## Hf2ZrGa3Al6 (space group Fmmm)
MS2 results
remark: doubtful: it includes the strain energy of another functional's geometry
formation energy: -0.48 eV/atom